Task: estimate the GGA-PBEsol result for a neutral In-on-N antisite in rock-salt InN (Fm-3m) (32-atom cell) (remark: doubtful).
Answer: near-Fermi-level density of states (DOS, window half-width ≈ 0.4 eV) 0.225 states/eV per atom

Task: estimate the vdW-DF-C09 result for B substituting for C (site 2 of 2) in HfTa2C3 (Immm) (6.67% B).
Answer: near-Fermi-level density of states (DOS, window half-width ≈ 0.4 eV) 0.271 states/eV per atom

Task: estimate the revPBE result for the neutral point defect V_{Si} in TaNiSi (F-43m) (24-atom cell).
Answer: near-Fermi-level density of states (DOS, window half-width ≈ 0.4 eV) 0.461 states/eV per atom

Q: What does PBEsol+D3 give for the point defect In_{Si} (site 1 of 4) in Si6C5Ge (Pmm2) (1 in 24)?
A: The near-Fermi-level density of states (DOS, window half-width ≈ 0.4 eV) is 0.057 states/eV per atom.

Task: estimate the GGA-PBE result for the point defect Pt_{Rh} in Ru4Rh (P6_3/mmc) (16.7% Pt).
Answer: near-Fermi-level density of states (DOS, window half-width ≈ 0.4 eV) 0.976 states/eV per atom

Q: What does GGA-PBE give for the point defect B_{C} (next to 1 Nb, 2 Ta and 3 Ti) in Ti2NbTa2C5 (C2/m) (10% B)?
A: The near-Fermi-level density of states (DOS, window half-width ≈ 0.4 eV) is 0.315 states/eV per atom.

Task: estimate the TPSS result for TaNb2N3 (P-6m2).
Answer: near-Fermi-level density of states (DOS, window half-width ≈ 0.4 eV) 0.100 states/eV per atom

Task: estimate the revPBE result for Zr2TiPdSi4 (Pm).
Answer: near-Fermi-level density of states (DOS, window half-width ≈ 0.4 eV) 0.551 states/eV per atom

Task: estimate the TPSS result for the point defect Ga_{Ge} (next to 1 Ge and 3 Si) in SnGe2Si5 (P3m1) (1 in 8).
Answer: near-Fermi-level density of states (DOS, window half-width ≈ 0.4 eV) 0.085 states/eV per atom

Task: estimate the MS2 result for Hf2Pd (I4/mmm) (remark: doubtful: the run may have ended in a false, metastable or unconverged electronic or spin state).
Answer: near-Fermi-level density of states (DOS, window half-width ≈ 0.4 eV) 1.334 states/eV per atom

Task: estimate the r2SCAN+SOC result for Cu3Au-type HfRh3.
Answer: near-Fermi-level density of states (DOS, window half-width ≈ 0.4 eV) 0.852 states/eV per atom

Q: What does LAK give for the neutral point defect Ge_{i} in SiGe (Iba2) (32-atom cell)?
A: The near-Fermi-level density of states (DOS, window half-width ≈ 0.4 eV) is 0.179 states/eV per atom.